DFT results

r²SCAN gives Ga at the symmetric Σ7 [-111] tilt grain boundary on the (321) plane in bcc Mo (solute on the Mo site 0.8 Å away from the interface plane, boundary area of 0.93 nm² per solute atom) (remark: this method missed its lab check) a segregation energy from substitutional solution in bulk molybdenum (negative when the solute is bound) of -0.33 eV.